Calculated properties

hexagonal zinc oxide (space group P63mc, #186) (B4 structure, uniaxial strain εzz with z ⊥ (10-10), εxx = εyy = 0) was studied in r2SCAN meta-GGA, where its stiffness of the softest long-wavelength acoustic wave (at 15% tensile strain) equals 30.4 GPa. hexagonal boron nitride (space group P63mc, #186) (wurtzite, (10-10)[-12-10] shear, all other stress components relaxed) was studied in r2SCAN meta-GGA, where its stiffness of the softest long-wavelength acoustic wave (at 21% shear strain) equals 132.7 GPa. cubic boron arsenide (space group F-43m, #216) ((110) biaxial tension, equal in-plane strains, zero out-of-plane normal stress) was studied in r2SCAN meta-GGA, where its stiffness of the softest long-wavelength acoustic wave (at 14% biaxial strain) equals 24.7 GPa. Within r2SCAN meta-GGA, NiAl3 (space group Pnma) (cementite-type structure, axes c < a < b, in tension along [010], other stresses relaxed) is found to have a stiffness of the softest long-wavelength acoustic wave (at 7.5% tensile strain) of 21.9 GPa and a stiffness of the softest long-wavelength acoustic wave (at 10% tensile strain) of 7.1 GPa.